First-principles data

compound, system, method, remark, Ea (from the adsorbed state) [eV], ΔETS vs. isolated reactants [eV], ΔE‡_rev [eV]
hydrogen-terminated silicon (110) with one Si-H bond per top-layer atom, "etch step (*Si)(*SiH)SiF2 + H2O(g) → (*SiH)SiF2(OH) + *SiH (H2O breaking the Si-Si back bond; once the site has reacted with 1 HF), 1.25 nm² surface cell", r2SCAN+rVV10, this method missed its lab check on barriers; a higher saddle may lie on the way, 0.84, 0.59, 2.18
α-cristobalite SiO2(101) slab terminated by 4.9 single Si–OH groups per nm² of surface, "etch step (*O)3SiF + CF2(g) → (*O)2SiF-CF2-*O (CF2 inserting into the Si-O back bond), 1.63 nm² surface cell", RPBE//r2SCAN+rVV10, r2SCAN+rVV10 missed its lab check on barriers, 0.99, 0.87, 0.87